First-principles data

HSE06, as a correction to r2SCAN+rVV10 run on orthorhombic CuCl2(110) surface (Pnnm) finished: ionisation energy by HSE06 = 8.32 eV, electron affinity by HSE06 at the most stable face = 5.44 eV
HSE06, as a correction to r2SCAN+rVV10 run on KYTe2 (R-3m), (10-14) surface finished: ionisation energy by HSE06 = 4.91 eV, electron affinity by HSE06 at the most stable face = 2.93 eV
HSE06, as a correction to r2SCAN+rVV10 run on trigonal CsNaMg8Sb2Te6(01-12) surface (P-3m1) finished: ionisation energy by HSE06 = 4.64 eV, electron affinity by HSE06 at the most stable face = 2.90 eV
HSE06, as a correction to r2SCAN+rVV10 run on orthorhombic InBr(010) surface (Cmcm) finished: ionisation energy by HSE06 = 4.33 eV, electron affinity by HSE06 at the most stable face = 3.10 eV
HSE06, as a correction to r2SCAN+rVV10 run on tetragonal CsAl2SbTe2(001) surface (P-4m2) finished: ionisation energy by HSE06 = 1.84 eV, electron affinity by HSE06 at the most stable face = 0.05 eV
HSE06, as a correction to r2SCAN+rVV10 run on orthorhombic La2BiTaO7(110) surface (Cmcm), against: InP (remark: about 0.9 eV more on a face of like energy; a learned potential puts a cut that couldn't be used 0.23 J/m² lower; the crystal distorts in a learned potential) finished: ionisation energy by HSE06 = 4.21 eV, electron affinity by HSE06 = 0.67 eV
HSE06, as a correction to r2SCAN+rVV10 run on rhombohedral Dy6OsO12(0001) surface (R-3) (remark: 4f levels left out) finished: ionisation energy by HSE06 = 5.76 eV, electron affinity by HSE06 = 4.41 eV
HSE06, as a correction to r2SCAN+rVV10 run on cubic ZnIn2S4(210) surface (Fd-3m), against: water (remark: edges about 0.9 eV deeper on a face of like energy) finished: ionisation energy by HSE06 = 6.84 eV, electron affinity by HSE06 = 4.40 eV
HSE06, as a correction to r2SCAN run on orthorhombic Cs3TlNi2Te4(110) surface (Cmcm) (remark: the crystal distorts in a learned potential) finished: ionisation energy by HSE06 = 3.48 eV, electron affinity by HSE06 = 1.92 eV
HSE06, as a correction to r2SCAN+U+rVV10 run on NiReSbO7 (P-3), (0001) surface finished: ionisation energy by HSE06 = 9.98 eV, electron affinity by HSE06 at the most stable face = 5.51 eV
HSE06, as a correction to r2SCAN+U run on Ra3Mo2O9 (R-3c), (01-12) surface, against: GaAs finished: ionisation energy by HSE06 = 6.71 eV, electron affinity by HSE06 = 2.51 eV
HSE06, as a correction to r2SCAN+rVV10 run on rhombohedral ReSb5O12(SO4)4(0001) surface (R3) (remark: from the mean of two unlike faces) finished: ionisation energy by HSE06 = 10.54 eV, electron affinity by HSE06 at the most stable face = 7.64 eV
HSE06, as a correction to r2SCAN+rVV10 run on Cu3PO4 (P-3m1), (0001) surface finished: ionisation energy by HSE06 = 5.93 eV, electron affinity by HSE06 at the most stable face = 4.05 eV
HSE06, as a correction to r2SCAN run on MgSnO3 (R3c), (11-20) surface, against: InP finished: ionisation energy by HSE06 = 9.05 eV, electron affinity by HSE06 = 4.91 eV
HSE06, as a correction to r2SCAN+rVV10 run on KVO2(SO4)·3H2O (P21), (001) surface finished: ionisation energy by HSE06 = 8.49 eV
HSE06, as a correction to r2SCAN+rVV10 run on monoclinic CrTe3O12(001) surface (P21) finished: ionisation energy by HSE06 = 10.00 eV, electron affinity by HSE06 at the most stable face = 7.13 eV